Q: What does DFT-r2SCAN give for K4Pt3S5 (space group P63/mcm)?
A: The density ρ is 5.02 g/cc, the ΔE vs. competing phases is 49 meV per atom and the cohesive energy is 3.91 eV per atom.

Task: estimate the r2SCAN+U result for Ca4CrV3O12 (space group P-1).
Answer: density ρ 4.33 g/cc

Q: What does DFT-r2SCAN give for Ba2PbTiO6 (space group P4mm)?
A: The density ρ is 7.20 g/cc, the ΔE vs. competing phases is 8 meV per atom and the cohesive energy is 5.52 eV per atom.

Q: What does DFT-r2SCAN give for ErTaRu2 (space group Fm-3m)?
A: The density ρ is 13.51 g/cc, the ΔE vs. competing phases is 54 meV per atom and the electronic DOS g(EF) is 0.14 per eV per atom.

Q: What does DFT-r2SCAN give for HfTaCP (space group R3m)?
A: The density ρ is 11.80 g/cc, the ΔE vs. competing phases is 10 meV per atom and the cohesive energy is 7.41 eV per atom.

Task: estimate the r2SCAN+rVV10 result for Au3TaTe4 (space group P-43m).
Answer: density ρ 8.88 g/cc, ΔE vs. competing phases 8 meV per atom and cohesive energy 3.92 eV per atom

Q: What does DFT-PBEsol give for La5Ge3N (space group P4/ncc)?
A: The density ρ is 6.60 g/cc, the ΔE vs. competing phases is 4 meV per atom and the electronic DOS g(EF) is 0.42 per eV per atom.

Task: estimate the r2SCAN+rVV10 result for LiSbO2 (space group C2/c).
Answer: density ρ 4.73 g/cc, ΔE vs. competing phases 9 meV per atom and cohesive energy 4.28 eV per atom